When V4W [R-3m] (P = 12 GPa) is calculated with PBEsol, the DOS near E_F (about ±0.2 eV) is 1.309 states/eV per atom. We ran OFR2 on ZrNbCN [P21/m] and found that its theoretical bandgap energy is 0.00 eV. When TaMo5 [P2/m] (+2% uniaxial strain along [100]) is calculated with HSE06, the volume per atom is 15.9 A^3/atom. When Al4SiC4 [P63mc] (+2.25% uniaxial strain along [11-20]) is calculated with PBEsol, the min. optical phonon freq. at Γ (imag. as negative) is 80.32 cm⁻¹, the average ε_∞ is 8.010 and the static refractive index n(0) averaged over directions is 2.830. When SrZrAs2O8 [C2/m] (P = 8 GPa) is calculated with revPBE0, the theoretical bandgap energy is 6.40 eV. We ran rSCAN on NaAlAsH [P63mc] (uniaxially strained by -2% along [11-20]) and found that its theoretical bandgap energy is 2.26 eV. We ran MACE-MPA-0 (machine-learned potential) on ScPdAuZn [F-43m] and found that its min. optical phonon freq. at Γ (imag. as negative) is 80.14 cm⁻¹. When BaZnH2O2At2 [Cm] is calculated with PBEsol, the hole effective mass (harmonic mean over directions) is 0.993 m_e.